Relaxed structures from a DFT study of As on Si's site at the Si core of the 90° Shockley partial in SiC (F-43m)

They can include metastable forms and reference structures, such as a clean host or a free molecule. Learned potentials proposed many of the starting structures, and made any amorphous part.

The defect in the dipole's cell (AsC288Si287, charge +1), relaxed in r2SCAN:
576
Lattice="15.0888 -15.1411 0.0158 16.9147 15.1411 -0.0209 0 0 12.3218" pbc="T T T"
Si 17.455 -12.284 0.011
C 12.054 -10.414 0.009
Si 13.836 -9.779 0.009
C 8.443 -7.882 0.016
C 13.824 -7.883 0.006
Si 15.609 -7.255 0.006
C 15.646 -5.364 0.006
C 20.928 -5.381 0.006
Si 22.701 -4.785 0.022
Si 6.596 -4.704 0.008
Si 17.434 -4.735 0.003
C 22.753 -2.9 0.024
C 27.845 -2.916 0.007
C 12.193 -2.824 0.001
C 17.539 -2.845 0.001
Si 2.871 -2.197 0.01
Si 14.037 -2.201 0.002
C 2.615 -0.309 0.031
C 14.293 -0.314 0.005
Si 0.807 0.322 0.003
Si 6.026 0.365 0.012
C 16.278 2.211 -0.002
C 27.268 2.158 0.005
C 11.067 2.345 -0.004
Si 18.083 2.844 -0.005
Si 29.043 2.829 -0.007
Si 12.834 2.905 0.001
C 18.153 4.734 0.001
C 23.549 4.682 0.028
C 12.865 4.765 0.006
Si 25.352 5.329 0.004
Si 14.632 5.38 0.002
Si 19.951 5.354 0.004
C 9.34 7.244 -0.003
C 14.635 7.255 0.006
C 19.966 7.253 0.002
Si 11.105 7.856 0.019
Si 16.401 7.889 -0.001
Si 21.755 7.884 0.006
C 11.082 9.716 0.047
C 16.362 9.775 -0.005
C 21.729 9.787 -0.005
Si 12.828 10.357 0.005
Si 18.126 10.408 -0.008
C 18.03 12.298 -0.016
Si 14.47 12.908 -0.018
Si 10.994 0.517 0.122
Si 23.545 2.756 0.065
Si 24.523 -2.322 0.17
C 25.057 -0.499 0.606
As 8.845 0.504 1.158
C 26.59 -0.493 1.316
C 9.404 -2.728 1.447
C 13.052 -12.935 1.546
Si 14.813 -12.295 1.55
C 14.739 -10.406 1.548
C 20.031 -10.367 1.53
Si 16.505 -9.771 1.547
C 11.131 -7.886 1.546
C 16.492 -7.885 1.545
C 21.777 -7.881 1.538
Si 12.931 -7.256 1.547
Si 18.262 -7.25 1.544
C 12.967 -5.352 1.547
C 18.293 -5.369 1.544
C 7.548 -5.298 1.545
Si 20.068 -4.753 1.546
Si 9.365 -4.67 1.507
Si 14.774 -4.732 1.546
C 20.15 -2.869 1.54
C 14.879 -2.837 1.548
Si 11.339 -2.161 1.526
Si 16.7 -2.205 1.54
C 22.172 -0.381 1.489
C 16.936 -0.318 1.527
Si 18.764 0.311 1.499
Si 30.172 0.312 1.51
C 3.261 2.228 1.533
C 13.647 2.221 1.542
C 18.961 2.2 1.528
C 8.457 2.363 1.463
Si 20.797 2.805 1.533
Si 4.978 2.907 1.518
Si 15.431 2.853 1.541
Si 10.225 2.976 1.535
C 15.495 4.738 1.542
C 20.847 4.71 1.542
C 26.244 4.667 1.538
C 10.223 4.808 1.539
Si 6.694 5.407 1.508
Si 11.997 5.391 1.546
Si 17.277 5.369 1.541
C 17.29 7.26 1.54
C 22.667 7.252 1.548
Si 13.75 7.877 1.547
Si 19.071 7.89 1.54
C 13.714 9.751 1.548
C 19.04 9.787 1.535
Si 15.463 10.397 1.536
Si 20.819 10.428 1.534
C 15.37 12.281 1.523
Si 17.108 12.93 1.523
C 16.887 14.821 1.518
Si 11.131 -9.805 1.551
Si 23.546 -7.29 1.55
Si 7.544 -7.235 1.558
C 23.543 -5.444 1.559
Si 25.292 -4.836 1.625
C 3.825 -2.814 1.554
Si 21.926 -2.271 1.554
Si 26.965 -2.328 1.554
Si 5.606 -2.149 1.566
C 5.339 -0.259 1.611
C 11.745 -0.294 1.587
Si 3.474 0.344 1.563
Si 13.512 0.332 1.562
Si 26.269 2.727 1.551
Si 22.655 5.327 1.567
C 11.99 7.248 1.557
C 25.263 -2.994 1.715
C 24.384 2.108 1.656
Si 23.921 0.233 1.869
C 9.118 -0.292 2.941
Si 8.589 -2.132 3.029
C 29.278 -0.336 3.01
Si 21.342 0.269 3.019
Si 27.401 0.265 2.963
Si 7.566 2.957 3.036
C 7.582 4.803 3.041
C 15.715 -12.927 3.088
Si 17.462 -12.286 3.092
C 12.051 -10.422 3.088
C 17.396 -10.403 3.087
Si 13.834 -9.783 3.087
Si 19.148 -9.759 3.082
C 8.442 -7.884 3.095
C 13.824 -7.887 3.086
C 19.133 -7.888 3.083
Si 15.609 -7.257 3.085
Si 20.895 -7.272 3.08
Si 10.237 -7.235 3.083
C 15.646 -5.366 3.085
C 20.904 -5.416 3.085
C 10.256 -5.302 3.07
Si 22.67 -4.844 3.092
Si 12.081 -4.707 3.086
Si 17.433 -4.736 3.083
Si 6.65 -4.646 3.093
C 22.676 -3.019 3.089
C 27.848 -2.902 3.102
C 12.163 -2.804 3.095
C 17.536 -2.848 3.081
C 6.646 -2.67 3.09
Si 2.865 -2.199 3.088
Si 14.028 -2.194 3.092
Si 19.328 -2.223 3.077
C 2.624 -0.308 3.087
C 14.294 -0.309 3.112
C 19.547 -0.335 3.057
Si 0.82 0.323 3.07
Si 16.109 0.324 3.086
Si 10.896 0.358 3.114
C 11.018 2.242 3.064
C 16.286 2.212 3.079
C 21.659 2.157 3.096
C 27.244 2.164 3.064
C 5.822 2.349 3.068
Si 18.09 2.842 3.074
Si 29.032 2.819 3.06
Si 12.8 2.861 3.081
C 12.848 4.738 3.084
C 18.159 4.735 3.078
C 23.546 4.682 3.128
Si 25.352 5.326 3.086
Si 9.344 5.407 3.078
Si 14.623 5.366 3.083
Si 19.958 5.358 3.082
C 14.629 7.246 3.085
C 9.339 7.255 3.083
C 19.977 7.264 3.079
Si 11.109 7.851 3.103
Si 16.397 7.884 3.081
Si 21.771 7.903 3.085
C 11.091 9.701 3.129
C 16.36 9.771 3.076
C 21.762 9.828 3.075
Si 12.827 10.361 3.094
Si 18.123 10.406 3.073
C 18.025 12.296 3.064
Si 14.465 12.918 3.055
Si 6.01 0.499 3.213
Si 23.534 2.757 3.185
Si 24.357 -2.347 3.267
C 23.844 -0.513 3.732
Si 8.094 0.519 4.27
C 22.305 -0.502 4.405
C 26.733 -0.38 4.547
C 13.038 -12.938 4.622
Si 14.807 -12.301 4.627
C 14.735 -10.41 4.628
C 20.03 -10.364 4.63
Si 11.15 -9.782 4.629
Si 16.503 -9.774 4.627
C 11.14 -7.873 4.622
C 16.489 -7.888 4.626
C 21.779 -7.88 4.621
Si 12.936 -7.25 4.624
Si 18.259 -7.255 4.623
Si 23.547 -7.28 4.639
Si 7.543 -7.236 4.636
C 12.972 -5.352 4.621
C 18.288 -5.376 4.624
C 23.545 -5.427 4.645
C 7.549 -5.302 4.632
Si 20.061 -4.766 4.623
Si 9.364 -4.671 4.624
Si 14.777 -4.732 4.624
C 20.136 -2.893 4.621
C 3.807 -2.832 4.622
C 14.886 -2.841 4.625
C 9.403 -2.736 4.622
Si 21.908 -2.328 4.612
Si 26.959 -2.271 4.632
Si 16.701 -2.205 4.622
Si 5.572 -2.148 4.63
C 16.939 -0.319 4.621
Si 3.416 0.335 4.645
Si 18.744 0.315 4.603
Si 30.151 0.309 4.57
C 3.254 2.228 4.621
C 13.639 2.222 4.623
C 18.949 2.205 4.617
C 8.44 2.323 4.553
Si 15.428 2.849 4.619
Si 20.777 2.819 4.621
Si 26.339 2.807 4.637
Si 4.974 2.911 4.622
Si 10.196 2.909 4.606
C 15.494 4.735 4.622
C 20.84 4.72 4.627
C 26.28 4.712 4.621
C 10.216 4.77 4.61
Si 22.648 5.339 4.649
Si 6.696 5.404 4.596
Si 11.986 5.375 4.628
Si 17.277 5.366 4.619
C 11.987 7.237 4.638
C 17.289 7.256 4.62
C 22.664 7.259 4.63
Si 13.749 7.87 4.627
Si 19.07 7.886 4.62
C 13.716 9.743 4.627
C 19.036 9.78 4.613
Si 15.462 10.397 4.615
Si 20.813 10.42 4.614
C 15.369 12.286 4.601
Si 17.109 12.932 4.601
C 16.889 14.824 4.583
Si 25.301 -4.824 4.684
C 25.278 -2.973 4.74
Si 11.299 -2.159 4.654
C 5.165 -0.283 4.679
C 11.583 -0.272 4.704
Si 13.447 0.341 4.653
C 24.558 2.142 4.741
Si 24.988 0.259 4.954
C 7.823 -0.286 5.963
Si 21.515 0.26 6.048
Si 8.317 -2.143 6.096
C 19.634 -0.338 6.103
C 29.361 -0.339 6.125
Si 27.567 0.264 6.081
C 21.69 2.158 6.138
C 5.874 2.256 6.144
Si 7.585 2.939 6.107
C 7.579 4.791 6.128
Si 9.344 5.392 6.149
C 18.03 12.298 6.145
Si 14.47 12.908 6.143
C 15.709 -12.927 6.17
Si 17.456 -12.285 6.172
C 12.055 -10.414 6.17
C 17.395 -10.398 6.168
Si 13.836 -9.779 6.17
Si 19.146 -9.742 6.163
C 8.443 -7.881 6.177
C 13.824 -7.883 6.167
C 19.138 -7.87 6.164
Si 15.609 -7.255 6.167
Si 20.906 -7.253 6.162
Si 10.241 -7.244 6.164
C 15.645 -5.364 6.167
C 20.928 -5.381 6.167
C 10.272 -5.329 6.15
Si 22.701 -4.785 6.183
Si 6.599 -4.698 6.171
Si 12.091 -4.719 6.163
Si 17.433 -4.735 6.164
C 22.753 -2.9 6.185
C 27.845 -2.916 6.168
C 6.524 -2.805 6.166
C 12.196 -2.825 6.162
C 17.539 -2.845 6.162
Si 2.872 -2.197 6.171
Si 14.036 -2.199 6.165
Si 19.338 -2.221 6.153
C 2.616 -0.309 6.191
C 14.297 -0.315 6.167
Si 0.808 0.322 6.164
Si 16.098 0.324 6.154
Si 6.044 0.362 6.179
C 16.279 2.211 6.16
C 27.268 2.158 6.165
C 11.073 2.347 6.155
Si 18.083 2.844 6.156
Si 23.545 2.756 6.226
Si 29.043 2.829 6.154
Si 12.828 2.902 6.163
C 18.154 4.734 6.162
C 23.549 4.683 6.189
C 12.868 4.765 6.167
Si 25.352 5.33 6.165
Si 14.632 5.38 6.164
Si 19.951 5.355 6.165
C 9.34 7.243 6.158
C 14.636 7.256 6.167
C 19.966 7.253 6.163
Si 11.105 7.855 6.181
Si 16.401 7.889 6.16
Si 21.755 7.886 6.167
C 11.082 9.716 6.208
C 16.363 9.775 6.156
C 21.73 9.789 6.156
Si 12.827 10.357 6.166
Si 18.126 10.409 6.153
Si 24.523 -2.323 6.331
Si 10.918 0.503 6.303
C 25.057 -0.499 6.767
Si 8.815 0.506 7.322
C 26.591 -0.493 7.477
C 9.41 -2.734 7.608
C 8.45 2.318 7.628
C 13.052 -12.935 7.707
Si 14.813 -12.295 7.71
C 14.739 -10.406 7.709
C 20.031 -10.368 7.691
Si 11.131 -9.805 7.712
Si 16.505 -9.771 7.708
C 11.131 -7.887 7.707
C 16.492 -7.885 7.706
C 21.776 -7.882 7.699
Si 12.931 -7.256 7.708
Si 18.262 -7.25 7.705
Si 23.546 -7.291 7.711
Si 7.545 -7.234 7.719
C 12.967 -5.353 7.708
C 18.293 -5.369 7.705
C 23.543 -5.445 7.72
C 7.55 -5.298 7.707
Si 20.068 -4.753 7.706
Si 9.367 -4.666 7.668
Si 14.773 -4.731 7.708
C 20.15 -2.869 7.701
C 3.823 -2.814 7.715
C 14.879 -2.837 7.71
Si 21.925 -2.271 7.714
Si 26.965 -2.328 7.715
Si 11.338 -2.154 7.687
Si 16.699 -2.205 7.701
Si 5.606 -2.148 7.727
C 22.172 -0.381 7.65
C 16.937 -0.318 7.689
Si 3.475 0.343 7.723
Si 13.504 0.33 7.72
Si 18.764 0.311 7.66
Si 30.172 0.312 7.671
C 3.26 2.228 7.694
C 13.648 2.22 7.703
C 18.961 2.2 7.69
Si 26.269 2.727 7.712
Si 20.797 2.805 7.694
Si 4.979 2.905 7.676
Si 15.429 2.852 7.702
Si 10.201 2.951 7.685
C 15.496 4.737 7.703
C 20.847 4.71 7.704
C 26.244 4.666 7.699
C 10.22 4.796 7.7
Si 22.655 5.328 7.728
Si 6.695 5.405 7.668
Si 11.991 5.384 7.705
Si 17.276 5.369 7.702
C 11.989 7.244 7.718
C 17.29 7.259 7.702
C 22.667 7.252 7.71
Si 13.748 7.875 7.708
Si 19.071 7.89 7.701
C 13.713 9.75 7.709
C 19.04 9.787 7.696
Si 15.462 10.396 7.697
Si 20.819 10.429 7.695
C 15.37 12.281 7.684
Si 17.107 12.93 7.683
C 16.887 14.821 7.678
Si 25.292 -4.836 7.786
C 5.335 -0.259 7.773
C 11.759 -0.3 7.751
C 24.384 2.108 7.817
C 25.263 -2.994 7.876
Si 23.921 0.233 8.03
C 9.095 -0.28 9.046
Si 27.401 0.265 9.124
C 15.715 -12.927 9.249
C 12.051 -10.422 9.249
C 17.395 -10.403 9.248
Si 13.834 -9.783 9.248
Si 19.148 -9.759 9.241
C 13.824 -7.887 9.247
C 19.132 -7.888 9.244
Si 15.609 -7.257 9.246
Si 20.895 -7.272 9.241
Si 10.237 -7.235 9.243
C 15.646 -5.367 9.246
C 20.904 -5.416 9.246
C 10.257 -5.305 9.23
Si 12.081 -4.708 9.247
Si 17.433 -4.736 9.244
C 17.536 -2.848 9.242
Si 2.863 -2.2 9.247
Si 19.328 -2.223 9.238
Si 8.596 -2.11 9.177
C 2.623 -0.308 9.247
C 19.547 -0.335 9.218
C 29.278 -0.336 9.171
Si 0.819 0.323 9.23
Si 16.109 0.325 9.247
Si 21.342 0.269 9.18
Si 10.864 0.35 9.244
C 11.016 2.238 9.221
C 16.286 2.212 9.24
C 27.244 2.164 9.225
C 5.823 2.35 9.229
Si 18.089 2.842 9.234
Si 29.032 2.819 9.221
Si 12.793 2.858 9.235
Si 7.575 2.952 9.171
C 12.847 4.736 9.245
C 18.159 4.735 9.239
C 7.58 4.802 9.204
Si 25.352 5.326 9.247
Si 9.343 5.403 9.233
Si 14.62 5.365 9.242
Si 19.957 5.358 9.243
C 14.629 7.245 9.246
C 9.339 7.253 9.244
C 19.976 7.264 9.24
Si 16.396 7.883 9.241
Si 21.771 7.903 9.245
C 16.359 9.77 9.237
C 21.762 9.828 9.235
Si 18.122 10.406 9.234
C 18.024 12.295 9.224
Si 14.464 12.917 9.216
Si 17.462 -12.286 9.252
C 8.442 -7.885 9.256
Si 22.67 -4.844 9.253
Si 6.65 -4.643 9.252
C 22.676 -3.019 9.25
C 27.848 -2.902 9.263
C 12.163 -2.805 9.258
C 6.645 -2.671 9.25
Si 14.026 -2.194 9.252
C 14.296 -0.309 9.273
C 21.659 2.157 9.257
Si 23.534 2.757 9.346
C 23.546 4.681 9.289
Si 11.108 7.85 9.263
C 11.091 9.7 9.29
Si 12.827 10.36 9.255
Si 24.357 -2.347 9.428
Si 6.003 0.5 9.37
C 23.844 -0.513 9.893
Si 8.103 0.517 10.379
C 22.305 -0.502 10.566
C 26.734 -0.38 10.708
Si 30.151 0.309 10.731
C 8.439 2.318 10.711
C 16.889 14.824 10.744
C 13.038 -12.938 10.783
Si 14.807 -12.301 10.788
C 14.735 -10.41 10.789
C 20.03 -10.364 10.791
Si 11.15 -9.783 10.79
Si 16.503 -9.774 10.788
C 11.14 -7.873 10.783
C 16.489 -7.888 10.787
C 21.778 -7.878 10.782
Si 12.936 -7.251 10.786
Si 18.259 -7.255 10.784
Si 23.547 -7.279 10.798
Si 7.543 -7.237 10.796
C 12.972 -5.352 10.783
C 18.288 -5.376 10.785
C 23.545 -5.427 10.806
C 7.548 -5.304 10.792
Si 20.061 -4.766 10.784
Si 25.301 -4.824 10.844
Si 9.364 -4.674 10.78
Si 14.777 -4.732 10.785
C 20.136 -2.893 10.782
C 3.804 -2.834 10.783
C 14.886 -2.842 10.785
C 9.4 -2.741 10.776
Si 21.908 -2.328 10.772
Si 26.96 -2.271 10.792
Si 5.568 -2.153 10.783
Si 11.293 -2.166 10.811
Si 16.701 -2.205 10.782
C 5.162 -0.286 10.838
C 16.94 -0.319 10.783
Si 3.412 0.334 10.805
Si 13.453 0.345 10.806
Si 18.745 0.315 10.764
C 3.254 2.228 10.783
C 13.636 2.224 10.782
C 18.949 2.205 10.778
Si 15.428 2.85 10.778
Si 20.777 2.819 10.782
Si 26.339 2.807 10.798
Si 4.974 2.912 10.778
Si 10.193 2.907 10.752
C 15.493 4.735 10.782
C 20.84 4.72 10.788
C 26.28 4.711 10.782
C 10.216 4.767 10.771
Si 22.648 5.339 10.809
Si 6.696 5.406 10.752
Si 11.985 5.374 10.785
Si 17.276 5.366 10.78
C 11.987 7.236 10.799
C 17.289 7.256 10.78
C 22.664 7.258 10.79
Si 13.748 7.869 10.787
Si 19.069 7.885 10.78
C 13.716 9.742 10.788
C 19.035 9.779 10.774
Si 15.462 10.397 10.776
Si 20.812 10.418 10.773
C 15.369 12.286 10.762
Si 17.108 12.931 10.762
C 25.278 -2.973 10.901
C 11.564 -0.272 10.855
C 24.558 2.142 10.902
Si 24.988 0.259 11.115
C 7.806 -0.303 12.092
Si 8.314 -2.175 12.245
Si 21.515 0.26 12.209
Si 27.567 0.264 12.242
Si 7.575 2.952 12.244
C 15.709 -12.927 12.331
C 17.395 -10.398 12.329
Si 19.146 -9.741 12.323
C 19.138 -7.87 12.325
Si 20.906 -7.252 12.323
Si 10.241 -7.244 12.325
C 10.271 -5.328 12.311
Si 12.091 -4.72 12.323
C 6.52 -2.809 12.323
Si 19.339 -2.221 12.314
C 19.635 -0.338 12.264
C 29.361 -0.339 12.286
Si 16.099 0.324 12.314
C 21.69 2.158 12.299
C 5.875 2.256 12.306
C 7.579 4.796 12.289
Si 9.345 5.395 12.306
